Simulation summary

compound & symmetry & system & method & electronic density of states near the Fermi level (within about 0.4 eV) [states/eV per atom] \\
\hline
Cr₂₃C₆ (chromium carbide) & Fm3̄m & Re atom occupying a Cr lattice site (Re_Cr) (12-fold site), 1/23 substitution & LDA & 0.820 \\